Simulation summary

| Formula | Case | Functional | Remark | Energy difference between substitutional F and the most stable state of F there [eV] | Interstitial F energy relative to the most stable F site there [eV] |
|---|---|---|---|---|---|
| F diffusion along the Ir(111)/N-terminated TiN(111) coincidence interface | near-coincidence 16:13 cell, rotated through 13.9°, TiN layer under 0.8% and 0.8% in-plane strain | RPBE | the same calculation in r2SCAN missed its lab check; an idealized interface | 0.00 | 0.35 |